## Sr5In2Sn in I4/mcm
DFT (r2SCAN) results
number of 5s electrons per indium atom in filled states: 1.5
mean energy of the filled indium 5s states measured from the Fermi level: -5.22 eV
number of 5p electrons per indium atom in filled states: 3.2
mean energy of the filled indium 5p states measured from the Fermi level: -1.09 eV
number of 5s electrons per tin atom in filled states: 1.7
mean energy of the filled tin 5s states measured from the Fermi level: -6.66 eV

## Y12Ni6Sn in Im-3
DFT (r2SCAN) results
number of electrons per f.u. not assigned to any atom: 1.36

## Zr5Co2Bi2 in Cmce
DFT (r2SCAN) results
electric field gradient Vzz at Co: -2.19 ×10²¹ V/m²
(Vxx − Vyy)/Vzz at the Co site: 0.10
Co NQCC (absolute value): 22.3 MHz
highest Co NQR frequency: 4.77 MHz
electric field gradient Vzz at Bi: 21.4 ×10²¹ V/m²
(Vxx − Vyy)/Vzz at the Bi site: 0.61

## Au8ZnAl2 in P-1
DFT (r2SCAN) results
unscreened plasma frequency: 5.68 eV
root-mean-square Fermi velocity: 9.90 ×10⁵ m/s
ρ0λ product: 16.1 ×10⁻¹⁶ Ω m²
minimum unscreened plasma frequency: 5.13 eV
largest principal plasma frequency: 6.11 eV
figure of merit ρλ along the optimal transport axis: 14.3 ×10⁻¹⁶ Ω m²

## NbFePd4 in Cmmm
DFT (r2SCAN) results
fractional change in magnetic moment per fractional change in volume: 0.58
bulk modulus (K): 180 GPa

## RaCmF5 in C2/c
r2SCAN shifted to the HSE06 gap results
long-wavelength limit of the optical refractive index n∞: 1.58
ε_inf: 2.50
589 nm refractive index: 1.59
Δn (long-wavelength limit): 0.013
refractive-index anisotropy at 589 nm: 0.013
νd: 95

## Cs3Tl2Br5Cl2 in I4/mmm
r2SCAN+rVV10 results
intensity reflection coefficient at 450 nm: 9 %
intensity reflection coefficient at 550 nm: 11 %
intensity reflection coefficient at 633 nm: 8 %
intensity reflection coefficient at 650 nm: 7 %

## Fe2Ni3Pt2 in C2/m
DFT (r2SCAN) results
fractional change in magnetic moment per fractional change in volume: 0.57
bulk modulus (K): 211 GPa

## Cu2TaS4 in P-42m
r2SCAN+rVV10 results
imaginary part of the interband dielectric function at 3 eV: 3.9
imaginary part of the interband dielectric function at 5 eV: 6.8

## La3Mg3Ir2In in P-62m
DFT (r2SCAN) results
Mg–Ir nearest-neighbor distance: 2.88 Å
Mg–In nearest-neighbor distance: 2.90 Å
La–Ir nearest-neighbor distance: 3.13 Å

## NaTl2InCl6 in I4/m
r2SCAN+rVV10 results
number of 6s electrons per thallium atom in filled states: 2.0
centroid of the occupied Tl 6s PDOS (E_VBM = 0): -2.55 eV
number of 6p electrons per thallium atom in filled states: 0.6
number of 5s electrons per indium atom in filled states: 0.8
centroid of the occupied In 5s PDOS (E_VBM = 0): -6.26 eV
number of 5p electrons per indium atom in filled states: 1.4

## CaCoTeO6 in Cc
r2SCAN+U results
Curie–Weiss θ: 5.9 K